compound & space group & functional & average DOS within approximately ±0.2 eV of the Fermi level [states/eV per atom] & Hill-averaged shear modulus G$_{H}$ [GPa] & Hill-averaged Young's modulus [GPa] & c$_{11}$ [GPa] & c$_{12}$ [GPa] & c$_{13}$ [GPa] \\
\hline
Sr$_{4}$La & R$\bar{3}$m & HSE06 & 1.073 & 9.30 & 22.98 & 32.95 & 7.91 & 3.31 \\